DFT results

## (001) Ga₈Al₇Ge₂SiAs₁₄ surface in No. 8
r2SCAN results
remark: on the Ga2Al2GeAs3 side of (001), with the saddle 0.60 eV below the gas
barrier to splitting gaseous NH3 in r2SCAN: 0.00 eV

## MgZnSeS in No. 156
r2SCAN results
density: 3.66 g/cm³
energy above competing phases: 24 meV/atom
cohesive energy: 3.41 eV/atom

## (12-32) Pb₃HgRu₄O₁₄ surface in No. 166
r2SCAN results
surface energy: 1.0 J/m²

## AlGeTe in No. 164
r2SCAN+D4 results
bulk modulus: 30 GPa